Computed values

Q: What does PET-MAD-S 1.6 (machine-learned potential) give for Tl3NbS2Se2 in Fmm2, No. 42 (remark: without LO-TO splitting)?
A: The top optical phonon is 420 cm⁻¹.

Task: estimate the DFT (PBEsol) result for MoSiC2 in P-4m2, No. 115 ((001) in-plane biaxial strain of +1%).
Answer: strain normal to the (001) plane -0.993 %

Task: estimate the DFT (PBE) result for TaCu in C2/m, No. 12 ((010) in-plane biaxial strain of -1%).
Answer: volume 15.4 Å³ per atom

Task: estimate the hybrid DFT (HSE06) result for Ga5InN6 in R3, No. 146.
Answer: calculated band gap 2.59 eV

Q: What does MACE-MPA-0 (machine-learned potential) give for Al4AsPSe3 in P-6m2, No. 187 (remark: without LO-TO splitting)?
A: The top optical phonon is 311 cm⁻¹.

Q: What does DFT (PBE) give for ReRu2Si in Fm-3m, No. 225?
A: The density of states within about 0.2 eV of the Fermi level is 1.362 states/eV per atom, the mean Fermi velocity is 2.403 10⁵ m/s, the spin polarisation near the Fermi level is 35.62 % and the largest spin moment on one atom is 0.481 μB.

Q: What does DFT (PBEsol) give for SnHfGe2 in P-4m2, No. 115?
A: The energy of formation is 0.34 eV per atom.

Q: What does DFT (PBE) give for In2V2O3S3 in C2, No. 5 (ε_biax = +1.6% in the (001) plane, all other strains zero)?
A: The calculated band gap is 0.00 eV.

Task: estimate the GFN1-xTB (tight binding) result for GeSi7C7Sn in P3m1, No. 156 (-1% [0001] uniaxial strain).
Answer: density of states within about 0.4 eV of the Fermi level 0.043 states/eV per atom, energy relative to the unstrained cell 1.089 meV/atom and uniaxial stress, positive in tension -3.254 GPa

Task: estimate the PET-OMAD-S (machine-learned potential) result for Cu2FCl in P4/mmm, No. 123 (pressure: 2 GPa).
Answer: volume 13.1 Å³ per atom

Task: estimate the RPBE result for a sheet of HfPtS4.
Answer: ionization potential 6.16 eV

Task: estimate the PBE+U result for CsCoP3O9 in P1, No. 1.
Answer: lattice constant a 6.538 Å, lattice constant b 6.539 Å and lattice constant c 6.544 Å